SOGGA gives silicon at the aluminum position (SiAl) in La4AgZn2Al in #166 (on 1 of 4 sublattice sites) a density of states within about 0.4 eV of the Fermi energy of 0.960 states/eV per atom.
r2SCAN+SOC gives MgLa2Cu3Zn4 in #115 a density of states within about 0.4 eV of the Fermi energy of 0.687 states/eV per atom.
PBEsol predicts that Ba substituting for Ca in Ca2Rh4InGa3 in C222 (1 in 6) has a density of states within about 0.4 eV of the Fermi energy of 0.421 states/eV per atom.
LDA predicts that CsCl-type IrAl has a density of states within about 0.4 eV of the Fermi energy of 0.368 states/eV per atom.
PBEsol gives a neutral copper vacancy defect (VCu) (site 2 of 2) in AuCu6In in #187 (24 atoms/cell) a density of states within about 0.4 eV of the Fermi energy of 0.287 states/eV per atom.
HSE06 predicts that indium at the vanadium position (In_V) in CsCl-type VRu (dopant: In, 6.25%) has a density of states within about 0.4 eV of the Fermi energy of 0.857 states/eV per atom.
HISS predicts that chlorine at the carbon position (ClC) (site 1 of 2) in Ti8C4N3O in #166 (on 1 of 8 sublattice sites) has a density of states within about 0.4 eV of the Fermi energy of 0.254 states/eV per atom.
PBEsol gives Pt2AgB in #11 a density of states within about 0.4 eV of the Fermi energy of 0.262 states/eV per atom.
rVV10 gives a neutral sulfur-on-selenium antisite defect (SSe) (site 2 of 3) in ordered TaMoS2.5Se1.5 in #156 (48 atoms/cell) (remark: doubtful: the cells may differ in a second way, such as a distortion that only some of them made, so their differences needn't come from the stated change) a density of states within about 0.4 eV of the Fermi energy of 0.382 states/eV per atom.
HSE06 gives a neutral Au vacancy (4-fold site) in Ba2Au3Sn4Ge in P-4m2 (30-atom cell) a density of states within about 0.4 eV of the Fermi energy of 0.356 states/eV per atom.
HSE06 predicts that W substituting for Mo (next to 9 Ge) in TaMo3Ge7Si in Pm (1 in 6) has a density of states within about 0.4 eV of the Fermi energy of 0.167 states/eV per atom.
MS-PBEl gives a neutral zinc vacancy defect (VZn) in Y3PdZn3Si2 in #157 (27 atoms/cell) a density of states within about 0.4 eV of the Fermi energy of 0.407 states/eV per atom.
rVV10 gives As substituting for S (site 3 of 3) in Ta4MoS3Se7 in Cm (1 in 9) a density of states within about 0.4 eV of the Fermi energy of 0.572 states/eV per atom.
BEEF-vdW gives barium at the lanthanum position (BaLa) in LaIr in #194 (on 1 of 16 sublattice sites) a density of states within about 0.4 eV of the Fermi energy of 0.461 states/eV per atom.
PBEsol gives Mn substituting for Fe in Ru2FeAl in R-3m (1 in 8) a density of states within about 0.4 eV of the Fermi energy of 0.681 states/eV per atom, a spin polarisation near the Fermi level of -0.33 %, a net magnetic moment of the simulation cell (spin only) of 0.778 Bohr magnetons and a maximum site-projected spin moment of 2.734 Bohr magnetons.
BLYP gives La3LuCo2Sn5 in Cm a density of states within about 0.4 eV of the Fermi energy of 0.807 states/eV per atom.
SCAN+rVV10 gives Ba2TiMoO6 in I4/mmm a density of states within about 0.4 eV of the Fermi energy of 0.351 states/eV per atom.
r2SCAN gives Si substituting for Ga in Hf3Co3Ga in Cmcm (1 in 6) a density of states within about 0.4 eV of the Fermi energy of 0.771 states/eV per atom.
LDA predicts that Pd12Se15Cl in Pm has a density of states within about 0.4 eV of the Fermi energy of 0.547 states/eV per atom.
optB88-vdW predicts that ordered Mo0.5W0.5SiGe in #65 has a density of states within about 0.4 eV of the Fermi energy of 0.187 states/eV per atom.
r2SCAN predicts that a neutral cobalt-on-nickel antisite defect (CoNi) (site 3 of 3) in Fe2CoNi5 in #55 (32 atoms/cell) has a density of states within about 0.4 eV of the Fermi energy of 0.543 states/eV per atom, a spin polarisation near the Fermi level of -50.28 %, a net magnetic moment of the simulation cell (spin only) of 45.69 Bohr magnetons and a maximum site-projected spin moment of 3.124 Bohr magnetons.
r2SCAN predicts that HfZrTiNi4As3P in #6 (remark: doubtful: the average over energy may be far from the value at the Fermi level itself, and can even change the other way) has a density of states within about 0.4 eV of the Fermi energy of 0.369 states/eV per atom.
rev-vdW-DF2 gives ordered TiPtSe0.5S1.5Te2 in #1 (remark: doubtful: it relaxed to a cell whose proportions differ from the given one's by over 8%) a density of states within about 0.4 eV of the Fermi energy of 0.292 states/eV per atom and a mixing energy relative to TiPtSe2Te2 and TiPtS2Te2 in the Cm structure of -5.362 meV atom⁻¹.
optB88-vdW predicts that cadmium at the indium position (CdIn) (12-fold site) in Sc3Rh2In4 in #174 (on 1 of 12 sublattice sites) has a density of states within about 0.4 eV of the Fermi energy of 0.575 states/eV per atom.
r2SCAN gives TaTi3V6W2 in #160 a density of states within about 0.4 eV of the Fermi energy of 1.518 states/eV per atom and a mixing energy relative to Ta2V3W and Ti2V3W in the R-3m structure of 2.793 meV atom⁻¹.
optB88-vdW predicts that Ti2MoBi in #123 has a density of states within about 0.4 eV of the Fermi energy of 0.775 states/eV per atom.
MS-PBEl gives neutral interstitial iridium (Ir_i) in Ir4Cu3O12 in #204 (38 atoms/cell) a density of states within about 0.4 eV of the Fermi energy of 0.600 states/eV per atom.
PBEsol gives a neutral silver vacancy defect (VAg) in LaNiAgSi2 in #129 (30 atoms/cell) a density of states within about 0.4 eV of the Fermi energy of 0.433 states/eV per atom.
r2SCAN gives scandium at the zirconium position (ScZr) (site 2 of 2) in Zr4Ti2NbN7 in #166 (dopant: Sc, 8.33%) a density of states within about 0.4 eV of the Fermi energy of 0.361 states/eV per atom.
PBEsol gives Mg substituting for Ag (10-fold site) in LaAg9Zn3 in P-1 (1 in 18) a density of states within about 0.4 eV of the Fermi energy of 0.412 states/eV per atom.
LDA gives Y5InSe4 in #87 a density of states within about 0.4 eV of the Fermi energy of 0.373 states/eV per atom.
HSE06 predicts that As substituting for Nb in Nb in Im-3m (6.25% As) has a density of states within about 0.4 eV of the Fermi energy of 0.931 states/eV per atom.